formula; symmetry; system; theory; remark; result
CaZnSi; P6₃/mmc, no. 194; r²SCAN geometry; PBEsol; -; "product ρλ of resistivity and mean free path (constant mean free path, along a) 60.6 ×10⁻¹⁶ Ω m²; product ρλ of resistivity and mean free path (constant mean free path, along c) 55.9 ×10⁻¹⁶ Ω m²; product ρλ of resistivity and mean free path (constant mean free path, from the conductivity's mean over directions) 58.9 ×10⁻¹⁶ Ω m²"
BaPtIn₂; Cmcm, no. 63; geometry optimized at the r²SCAN level, axis convention a < c < b; r²SCAN + spin-orbit coupling; -; "product ρλ of resistivity and mean free path (constant mean free path, along a) 22.4 ×10⁻¹⁶ Ω m²; product ρλ of resistivity and mean free path (constant mean free path, along b) 25.3 ×10⁻¹⁶ Ω m²; product ρλ of resistivity and mean free path (constant mean free path, along c) 21.7 ×10⁻¹⁶ Ω m²; product ρλ of resistivity and mean free path (constant mean free path, from the conductivity's mean over directions) 23.0 ×10⁻¹⁶ Ω m²"
YNi₂Si₂; I4/mmm, no. 139; r²SCAN geometry; HSE06; -; "product ρλ of resistivity and mean free path (constant mean free path, along a) 12.0 ×10⁻¹⁶ Ω m²; product ρλ of resistivity and mean free path (constant mean free path, along c) 7.87 ×10⁻¹⁶ Ω m²; product ρλ of resistivity and mean free path (constant mean free path, from the conductivity's mean over directions) 10.2 ×10⁻¹⁶ Ω m²"
LuTl₃; Pm3̄m, no. 221; r²SCAN geometry; LAK; -; product ρλ of resistivity and mean free path (constant mean free path) 10.7 ×10⁻¹⁶ Ω m²
CrB-type NiB; -; -; r2SCAN; not checked against measurements; "product ρλ of resistivity and mean free path (constant mean free path, along a) 14.4 ×10⁻¹⁶ Ω m²; product ρλ of resistivity and mean free path (constant mean free path, along b) 10.8 ×10⁻¹⁶ Ω m²; product ρλ of resistivity and mean free path (constant mean free path, along c) 8.69 ×10⁻¹⁶ Ω m²; product ρλ of resistivity and mean free path (constant mean free path, averaged over directions) 10.8 ×10⁻¹⁶ Ω m²"
B19 WIr; -; -; RPBE; not checked against measurements; "product ρλ of resistivity and mean free path (constant mean free path, along a) 7.02 ×10⁻¹⁶ Ω m²; product ρλ of resistivity and mean free path (constant mean free path, along b) 7.05 ×10⁻¹⁶ Ω m²; product ρλ of resistivity and mean free path (constant mean free path, along c) 9.54 ×10⁻¹⁶ Ω m²; product ρλ of resistivity and mean free path (constant mean free path, averaged over directions) 7.71 ×10⁻¹⁶ Ω m²"
Pt₃Ge; I4/mcm, no. 140; r²SCAN geometry; LAK; the lattice has imaginary phonons at 295 K in one or more functionals; "product ρλ of resistivity and mean free path (constant mean free path, along a) 58.2 ×10⁻¹⁶ Ω m²; product ρλ of resistivity and mean free path (constant mean free path, along c) 59.9 ×10⁻¹⁶ Ω m²; product ρλ of resistivity and mean free path (constant mean free path, from the conductivity's mean over directions) 58.8 ×10⁻¹⁶ Ω m²"
Lu₆Ni₂Sn; Immm, no. 71; r2SCAN-optimized geometry with lattice parameters a < b < c; PBEsol; -; "product ρλ of resistivity and mean free path (constant mean free path, along a) 32.0 ×10⁻¹⁶ Ω m²; product ρλ of resistivity and mean free path (constant mean free path, along b) 39.0 ×10⁻¹⁶ Ω m²; product ρλ of resistivity and mean free path (constant mean free path, along c) 40.8 ×10⁻¹⁶ Ω m²; product ρλ of resistivity and mean free path (constant mean free path, from the conductivity's mean over directions) 36.8 ×10⁻¹⁶ Ω m²"
HfP₂; Pnma, no. 62; geometry optimized at the r²SCAN level, axis convention b < a < c; HSE06; -; "product ρλ of resistivity and mean free path (constant mean free path, along a) 46.4 ×10⁻¹⁶ Ω m²; product ρλ of resistivity and mean free path (constant mean free path, along b) 67.5 ×10⁻¹⁶ Ω m²; product ρλ of resistivity and mean free path (constant mean free path, along c) 119 ×10⁻¹⁶ Ω m²; product ρλ of resistivity and mean free path (constant mean free path, from the conductivity's mean over directions) 67.0 ×10⁻¹⁶ Ω m²"
C14 ScRu₂; -; -; LAK; not checked against measurements; "product ρλ of resistivity and mean free path (constant mean free path, along a) 14.1 ×10⁻¹⁶ Ω m²; product ρλ of resistivity and mean free path (constant mean free path, along c) 6.67 ×10⁻¹⁶ Ω m²; product ρλ of resistivity and mean free path (constant mean free path, averaged over directions) 10.3 ×10⁻¹⁶ Ω m²"
NiAs-type AuSn; -; r²SCAN geometry; HSE06; -; "product ρλ of resistivity and mean free path (constant mean free path, along a) 10.4 ×10⁻¹⁶ Ω m²; product ρλ of resistivity and mean free path (constant mean free path, along c) 12.3 ×10⁻¹⁶ Ω m²; product ρλ of resistivity and mean free path (constant mean free path, from the conductivity's mean over directions) 11.0 ×10⁻¹⁶ Ω m²"
Ca₂Ag₇; Cmcm, no. 63; geometry optimized at the r²SCAN level, axis convention b < a < c; HSE06; -; "product ρλ of resistivity and mean free path (constant mean free path, along a) 17.0 ×10⁻¹⁶ Ω m²; product ρλ of resistivity and mean free path (constant mean free path, along b) 17.5 ×10⁻¹⁶ Ω m²; product ρλ of resistivity and mean free path (constant mean free path, along c) 14.3 ×10⁻¹⁶ Ω m²; product ρλ of resistivity and mean free path (constant mean free path, from the conductivity's mean over directions) 16.1 ×10⁻¹⁶ Ω m²"
Y2BiO2; I4/mmm; r2SCAN structure; r²SCAN + spin-orbit coupling; -; "product ρλ of resistivity and mean free path (constant mean free path, along a) 19.9 ×10⁻¹⁶ Ω m²; product ρλ of resistivity and mean free path (constant mean free path, along c) 1920 ×10⁻¹⁶ Ω m²; product ρλ of resistivity and mean free path (constant mean free path, from the conductivity's mean over directions) 29.7 ×10⁻¹⁶ Ω m²"
Ni2ZrAl; Fm-3m; -; r²SCAN + spin-orbit coupling; "not checked against measurements; the lattice has imaginary phonons at 295 K in one or more functionals"; product ρλ of resistivity and mean free path (constant mean free path) 9.66 ×10⁻¹⁶ Ω m²
BaOs2P2; I4/mmm; r2SCAN structure; r2SCAN; -; "product ρλ of resistivity and mean free path (constant mean free path, along a) 18.7 ×10⁻¹⁶ Ω m²; product ρλ of resistivity and mean free path (constant mean free path, along c) 48.0 ×10⁻¹⁶ Ω m²; product ρλ of resistivity and mean free path (constant mean free path, from the conductivity's mean over directions) 23.4 ×10⁻¹⁶ Ω m²"
Pd₅GaAs; P4/mmm, no. 123; r²SCAN geometry; HSE06; -; "product ρλ of resistivity and mean free path (constant mean free path, along a) 41.7 ×10⁻¹⁶ Ω m²; product ρλ of resistivity and mean free path (constant mean free path, along c) 34.9 ×10⁻¹⁶ Ω m²; product ρλ of resistivity and mean free path (constant mean free path, from the conductivity's mean over directions) 39.1 ×10⁻¹⁶ Ω m²"
BaPd2Sb2; I4/mmm; r2SCAN structure; PBEsol; without dispersion, so weakly bound layers or chains may lie too far apart; "product ρλ of resistivity and mean free path (constant mean free path, along a) 18.3 ×10⁻¹⁶ Ω m²; product ρλ of resistivity and mean free path (constant mean free path, along c) 13.1 ×10⁻¹⁶ Ω m²; product ρλ of resistivity and mean free path (constant mean free path, from the conductivity's mean over directions) 16.2 ×10⁻¹⁶ Ω m²"
YRh2Ge2; I4/mmm; r2SCAN structure; HSE06; -; "product ρλ of resistivity and mean free path (constant mean free path, along a) 23.1 ×10⁻¹⁶ Ω m²; product ρλ of resistivity and mean free path (constant mean free path, along c) 11.7 ×10⁻¹⁶ Ω m²; product ρλ of resistivity and mean free path (constant mean free path, from the conductivity's mean over directions) 17.4 ×10⁻¹⁶ Ω m²"
AuBe; P2₁3, no. 198; r²SCAN geometry; PBEsol; -; product ρλ of resistivity and mean free path (constant mean free path) 13.8 ×10⁻¹⁶ Ω m²
MgAuGa; P6̄2m, no. 189; r²SCAN geometry; r²SCAN + spin-orbit coupling; -; "product ρλ of resistivity and mean free path (constant mean free path, along a) 16.8 ×10⁻¹⁶ Ω m²; product ρλ of resistivity and mean free path (constant mean free path, along c) 12.8 ×10⁻¹⁶ Ω m²; product ρλ of resistivity and mean free path (constant mean free path, from the conductivity's mean over directions) 15.2 ×10⁻¹⁶ Ω m²"
YPdIn; P6̄2m, no. 189; r²SCAN geometry; LAK; -; "product ρλ of resistivity and mean free path (constant mean free path, along a) 26.0 ×10⁻¹⁶ Ω m²; product ρλ of resistivity and mean free path (constant mean free path, along c) 9.82 ×10⁻¹⁶ Ω m²; product ρλ of resistivity and mean free path (constant mean free path, from the conductivity's mean over directions) 16.8 ×10⁻¹⁶ Ω m²"
LiPt3B; P-62m; r2SCAN structure; PBEsol; -; "product ρλ of resistivity and mean free path (constant mean free path, along a) 27.0 ×10⁻¹⁶ Ω m²; product ρλ of resistivity and mean free path (constant mean free path, along c) 6.34 ×10⁻¹⁶ Ω m²; product ρλ of resistivity and mean free path (constant mean free path, from the conductivity's mean over directions) 12.9 ×10⁻¹⁶ Ω m²"
Al₅W; P6₃22, no. 182; -; r²SCAN + spin-orbit coupling; not checked against measurements; "product ρλ of resistivity and mean free path (constant mean free path, along a) 22.6 ×10⁻¹⁶ Ω m²; product ρλ of resistivity and mean free path (constant mean free path, along c) 30.6 ×10⁻¹⁶ Ω m²; product ρλ of resistivity and mean free path (constant mean free path, averaged over directions) 24.7 ×10⁻¹⁶ Ω m²"
Bi2Te3-type In₂Te₃; -; r²SCAN geometry; r2SCAN; without dispersion, so weakly bound layers or chains may lie too far apart; "product ρλ of resistivity and mean free path (constant mean free path, along a) 91.9 ×10⁻¹⁶ Ω m²; product ρλ of resistivity and mean free path (constant mean free path, along c) 38.6 ×10⁻¹⁶ Ω m²; product ρλ of resistivity and mean free path (constant mean free path, from the conductivity's mean over directions) 62.9 ×10⁻¹⁶ Ω m²"
Pd3S; Cmcm; r2SCAN structure, axes b < c < a; LAK; -; "product ρλ of resistivity and mean free path (constant mean free path, along a) 18.8 ×10⁻¹⁶ Ω m²; product ρλ of resistivity and mean free path (constant mean free path, along b) 50.0 ×10⁻¹⁶ Ω m²; product ρλ of resistivity and mean free path (constant mean free path, along c) 38.5 ×10⁻¹⁶ Ω m²; product ρλ of resistivity and mean free path (constant mean free path, from the conductivity's mean over directions) 30.3 ×10⁻¹⁶ Ω m²"
Li2AgPb; F-43m; r2SCAN structure; r2SCAN; -; product ρλ of resistivity and mean free path (constant mean free path) 12.9 ×10⁻¹⁶ Ω m²
Sr2PbGe2; Cmmm; r2SCAN structure, axes a < c < b; LAK; -; "product ρλ of resistivity and mean free path (constant mean free path, along a) 20.7 ×10⁻¹⁶ Ω m²; product ρλ of resistivity and mean free path (constant mean free path, along b) 33.0 ×10⁻¹⁶ Ω m²; product ρλ of resistivity and mean free path (constant mean free path, along c) 20.4 ×10⁻¹⁶ Ω m²; product ρλ of resistivity and mean free path (constant mean free path, from the conductivity's mean over directions) 23.5 ×10⁻¹⁶ Ω m²"
SrAu₂In₂; Pnma, no. 62; geometry optimized at the r²SCAN level, axis convention b < a < c; r²SCAN + spin-orbit coupling; -; "product ρλ of resistivity and mean free path (constant mean free path, along a) 30.7 ×10⁻¹⁶ Ω m²; product ρλ of resistivity and mean free path (constant mean free path, along b) 14.4 ×10⁻¹⁶ Ω m²; product ρλ of resistivity and mean free path (constant mean free path, along c) 33.7 ×10⁻¹⁶ Ω m²; product ρλ of resistivity and mean free path (constant mean free path, from the conductivity's mean over directions) 22.8 ×10⁻¹⁶ Ω m²"
CdI2-type RhTe₂; -; r²SCAN geometry; r²SCAN + spin-orbit coupling; without dispersion, so weakly bound layers or chains may lie too far apart; "product ρλ of resistivity and mean free path (constant mean free path, along a) 13.2 ×10⁻¹⁶ Ω m²; product ρλ of resistivity and mean free path (constant mean free path, along c) 24.4 ×10⁻¹⁶ Ω m²; product ρλ of resistivity and mean free path (constant mean free path, from the conductivity's mean over directions) 15.5 ×10⁻¹⁶ Ω m²"
SrNiSi₃; I4mm, no. 107; r²SCAN geometry; HSE06; -; "product ρλ of resistivity and mean free path (constant mean free path, along a) 13.1 ×10⁻¹⁶ Ω m²; product ρλ of resistivity and mean free path (constant mean free path, along c) 23.0 ×10⁻¹⁶ Ω m²; product ρλ of resistivity and mean free path (constant mean free path, from the conductivity's mean over directions) 15.3 ×10⁻¹⁶ Ω m²"
PdGa5; I4/mcm; r2SCAN structure; HSE06; -; "product ρλ of resistivity and mean free path (constant mean free path, along a) 29.7 ×10⁻¹⁶ Ω m²; product ρλ of resistivity and mean free path (constant mean free path, along c) 11.1 ×10⁻¹⁶ Ω m²; product ρλ of resistivity and mean free path (constant mean free path, from the conductivity's mean over directions) 19.0 ×10⁻¹⁶ Ω m²"
YCu2Ge2; I4/mmm; r2SCAN structure; r²SCAN + spin-orbit coupling; -; "product ρλ of resistivity and mean free path (constant mean free path, along a) 18.5 ×10⁻¹⁶ Ω m²; product ρλ of resistivity and mean free path (constant mean free path, along c) 16.9 ×10⁻¹⁶ Ω m²; product ρλ of resistivity and mean free path (constant mean free path, from the conductivity's mean over directions) 17.9 ×10⁻¹⁶ Ω m²"